Pd3Ge (Pnma) was studied in HSE06 (remark: doubtful: it includes the strain energy of another functional's geometry), where its energy of formation equals -0.62 eV/atom. Within MACE-MPA-0 (machine-learned potential), a B dopant on an Al site (B_Al) in Sn3AlZr5 (P63/mcm) (1/4 substitution) is found to have a substitution energy of -0.21 eV. Within WC, the (10-10) surface of MgFe2 (P63/mmc) (8.3 Å film) is found to have a calculated band gap of 0.00 eV. The (001) surface of Pt6Ni5P (Immm) (17.2 Å film) was studied in r2SCAN+rVV10, where its density of states within about 0.2 eV of the Fermi level equals 0.971 states/eV per atom, its spin polarisation near the Fermi level equals -57.67 % and its largest spin moment on one atom equals 1.032 μB. Within PBEsol, a Ti dopant on an Y site (Ti_Y) in ScY2Te2 (P4/mbm) (1/12 substitution) is found to have a substitution energy of 1.51 eV. Within r2SCAN+rVV10, InNiRh2B (P4/mmm) is found to have a density of states within about 0.4 eV of the Fermi level of 0.349 states/eV per atom. Al5InP4Sb2 (P3m1) was studied in MS-B86bl, where its density of states within about 0.4 eV of the Fermi level equals 0.093 states/eV per atom. A Bi dopant on a Nb site (Bi_Nb) in Nb3Te4 (P63/m) (1/12 substitution) was studied in PBEsol, where its substitution energy equals 2.53 eV. Within MACE-MPA-0 (machine-learned potential), Sc3SbSe2(010) surface (C2/c) (5.9 Å thick film) is found to have a surface energy of 0.77 J/m2. Al2AgNi(110) surface (P4/mmm) (12.3 Å thick film) was studied in HSE06, where its calculated band gap equals 0.00 eV. Within r2SCAN, IrTa4C2 (Cmcm) is found to have a density of states within about 0.4 eV of the Fermi level of 0.463 states/eV per atom. Within r2SCAN, a neutral Pd vacancy (V_Pd) (site 3 of 3) in Pd5Pt (C2/m) (supercell of 36 atoms, under platinum-rich conditions) is found to have a defect formation energy of 1.27 eV.